Calculations on interstitial N at the Si-terminated CoSi2(111)/Ti(0001) coincidence interface (one solute atom per 0.86 nm², matched at 7:12 surface cells, rotated by 10.9°, Ti strained by -2.2% and -2.2%) with r²SCAN (remark: not checked against measurements; an idealized interface, with no sites tried inside the Ti; the partner has distorted; the host has moments that may be an artifact; the interface was relaxed in a higher electronic state) yield a segregation energy at the most stable site, relative to an interstitial site in bulk CoSi2 (negative = favourable) of -5.75 eV.